| Compound | System | Functional | Remark | Result |
|---|---|---|---|---|
| amorphous oxide with a metal composition of In:Ga:Zn = 1:3:6 | Zn atom (bonded to 4 O; 3.45 Å from the defect) at interstitial H (charge -1; as H on metal; nearest metals Ga at 1.6 Å, Zn at 2.0 Å, Zn at 2.1 Å, Zn at 3.2 Å and Zn at 3.3 Å) | DFT (r2SCAN) | such values missed their lab check; a learned potential made the glass; usually not the lowest form at this charge | quadrupole coupling C_Q of ⁶⁷Zn -13.3 MHz; field-gradient asymmetry η 0.86 |
| low-density amorphous InGaZnO4 (5.53 g/cm³) | Zn atom (bonded to 4 O at 1.89 to 2.10 Å), undefected host, quenched structure no. 8 | DFT (r2SCAN) | such values missed their lab check; a learned potential made the glass | quadrupole coupling C_Q of ⁶⁷Zn 19.6 MHz; field-gradient asymmetry η 0.55 |
| a-InZnO (In:Zn = 1:3) | Zn atom (bonded to 4 O; 2.43 Å from the defect) at an O vacancy holding one H (charge -1; as H on metal; the missing O was bonded to 2 In and 2 Zn; nearest metals Zn at 1.8 Å, In at 2.0 Å, In at 2.3 Å, Zn at 2.4 Å and Zn at 3.3 Å) | LAK on r²SCAN geometries | such values missed their lab check; a learned potential made the glass; it may ionize in a larger cell; metals trap two of the electrons, and in HSE06 such forms are almost never as stable as charge +1 | quadrupole coupling C_Q of ⁶⁷Zn 27.7 MHz |
| a-GaZnO (Ga:Zn = 1:5) | Zn atom (bonded to 4 O; 2.71 Å from the defect) at an O vacancy holding one H (charge +1; as H on metal; the missing O was bonded to 4 Zn; nearest metals Zn at 1.8 Å, Zn at 1.9 Å, Zn at 1.9 Å, Zn at 2.7 Å and Ga at 3.8 Å) | HSE06 on r²SCAN geometries | such values missed their lab check; a learned potential made the glass | quadrupole coupling C_Q of ⁶⁷Zn 35.1 MHz |
| amorphous oxide with a metal composition of In:Ga:Zn = 1:1:4 | Zn atom (bonded to 4 O at 1.89 to 2.03 Å), undefected host, quenched structure no. 4 | HSE06 on r²SCAN geometries | such values missed their lab check; a learned potential made the glass; the sign means little, as η is near 1 | quadrupole coupling C_Q of ⁶⁷Zn -22.4 MHz |
| amorphous In-Ga-Zn oxide (In:Ga:Zn = 5:1:6) | Zn atom (bonded to 4 O; 3.62 Å from the defect) at an O vacancy (charge 0; the missing O was bonded to 2 In, 1 Ga and 1 Zn; nearest metals Ga at 1.6 Å, In at 1.8 Å, Zn at 2.3 Å, In at 2.7 Å and In at 3.5 Å) | LAK on r²SCAN geometries | such values missed their lab check; a learned potential made the glass | quadrupole coupling C_Q of ⁶⁷Zn -20.6 MHz |
| amorphous oxide with a metal composition of In:Ga:Zn = 2:1:1 | Zn atom (bonded to 5 O; to 4 O without the defect; 2.77 Å from the defect) at interstitial H (charge +1; as a hydroxyl; nearest metals Ga at 2.5 Å, In at 2.6 Å, In at 2.6 Å, Zn at 2.8 Å and In at 2.9 Å) | HSE06 on r²SCAN geometries | such values missed their lab check; a learned potential made the glass | quadrupole coupling C_Q of ⁶⁷Zn -28.8 MHz |
| amorphous oxide with a metal composition of In:Ga:Zn = 1:3:2 | Zn atom (bonded to 4 O; 3.87 Å from the defect) at an O vacancy holding one H (charge +1; as H on metal; the missing O was bonded to 2 Ga and 1 Zn; nearest metals Ga at 1.9 Å, Zn at 1.9 Å, Ga at 2.4 Å, Ga at 3.7 Å and Zn at 3.9 Å) | HSE06 on r²SCAN geometries | such values missed their lab check; a learned potential made the glass | quadrupole coupling C_Q of ⁶⁷Zn 25.6 MHz |
| amorphous oxide with a metal composition of In:Ga:Zn = 1:1:2 | Zn atom (bonded to 4 O at 1.91 to 2.04 Å), undefected host, quenched structure no. 5 | LAK on r²SCAN geometries | such values missed their lab check; a learned potential made the glass | quadrupole coupling C_Q of ⁶⁷Zn -13.2 MHz |
| a-GaZnO (Ga:Zn = 1:2) | Zn atom (bonded to 5 O; to 4 O without the defect; 2.45 Å from the defect) at interstitial H (charge -1; as a hydroxyl; nearest metals Zn at 2.3 Å, Zn at 2.4 Å, Ga at 2.6 Å, Ga at 2.6 Å and Ga at 2.9 Å) | HSE06 on r²SCAN geometries | such values missed their lab check; a learned potential made the glass; metals trap two of the electrons, and in HSE06 such forms are almost never as stable as charge +1 | quadrupole coupling C_Q of ⁶⁷Zn 14.6 MHz |
| a-InZnO (In:Zn = 1:1) | Zn atom (with a share of the trapped electrons; neighbours O at 1.93, 1.94 and 2.04 Å; nearest metal In at 2.82 Å; 1.92 Å from the defect) at an O vacancy (charge 0; the missing O was bonded to 3 In and 1 Zn; nearest metals Zn at 1.9 Å, In at 2.1 Å, In at 2.2 Å, In at 2.7 Å and Zn at 3.3 Å) | LAK on r²SCAN geometries | such values missed their lab check; a learned potential made the glass; the structure isn't a minimum in HSE06; it may ionize in a larger cell | quadrupole coupling C_Q of ⁶⁷Zn 29.4 MHz; field-gradient asymmetry η 0.40 |
| amorphous In-Ga-Zn oxide (In:Ga:Zn = 3:1:2) | Zn atom (bonded to 5 O; 3.48 Å from the defect) at an O vacancy (charge 0; the missing O was bonded to 2 In and 1 Ga; nearest metals In at 1.7 Å, In at 2.3 Å, Ga at 2.4 Å, Ga at 3.1 Å and Zn at 3.5 Å) | DFT (r2SCAN) | such values missed their lab check; a learned potential made the glass; it may ionize in a larger cell | quadrupole coupling C_Q of ⁶⁷Zn 22.7 MHz; field-gradient asymmetry η 0.65 |
| a-InZnO (In:Zn = 2:1) | Zn atom (bonded to 4 O; 1.99 Å from the defect) at an O vacancy (charge +2; the missing O was bonded to 1 In and 3 Zn; nearest metals Zn at 2.0 Å, Zn at 2.0 Å, Zn at 2.3 Å, In at 2.7 Å and In at 3.3 Å) | LAK on r²SCAN geometries | such values missed their lab check; a learned potential made the glass | quadrupole coupling C_Q of ⁶⁷Zn -21.9 MHz |